DFT results

r2SCAN predicts that Hf2Rh2Sn (P4/mbm) has an average QTAIM charge of Hf of 1.67 e, an average QTAIM charge of Rh of -1.51 e and an average QTAIM charge of Sn of -0.31 e.
r2SCAN gives LaIrGa5 (P4/mmm) a L* of 78, an a* value of 4, a b* value of -1 and a C* value in CIELAB color space of 4.
r²SCAN+rVV10 gives beta-palladium chloride a VB1–VB2 splitting of 0.00 eV.
r2SCAN predicts that filled skutterudite PrOs4As12 has a formation energy from the elements of -0.41 eV/atom.
r2SCAN gives LaMgCu2 (R-3m) a width of the hyperbolic region of 0.00 eV and a mean imaginary part of the interband dielectric function from 800 to 2500 nm of 28.
r2SCAN gives YNiRuB2 (I-4m2) a DOS at the Fermi level of 0.30 per eV per atom.
r2SCAN predicts that MgRhGa (P-6m2) has a L* of 80, an a* value of -2, a b* value of 1 and a C* value in CIELAB color space of 2.
r²SCAN+U predicts that RbLi2PuCl6 (R-3) has an unsigned quadrupole coupling constant (QCC) of Li of 0.0073 MHz, a highest-frequency Li NQR line of 0.0037 MHz, a chlorine electric field gradient (V_zz) of 2.26 ×10²¹ V/m², a chlorine electric field gradient (EFG) asymmetry parameter of 0.45, an unsigned quadrupole coupling constant (QCC) of Cl of 4.47 MHz and a highest-frequency Cl NQR line of 2.31 MHz.